Computed values

crystal, system, theory, remark, initial-state ΔBE(In 1s) vs. the In mean in the defect-free film [eV], change in the atom's initial-state In 1s binding energy on introducing the defect [eV]
amorphous InGaZnO4 with a low mass density of 5.53 g cm⁻³, "In atom (bonded to 5 O; 2.70 Å from the defect) at interstitial H (charge -1; as a hydroxyl; nearest metals Ga at 2.4 Å, In at 2.6 Å, In at 2.7 Å, Ga at 2.7 Å and Ga at 2.9 Å)", r2SCAN meta-GGA, "not checked against measurements; a learned potential made the glass; metals trap two of the electrons, and in HSE06 such forms are almost never as stable as charge +1; without the cell's charged background, about 0.2 eV higher per unit of positive charge; with the core hole its sign may differ", -0.21, 0.05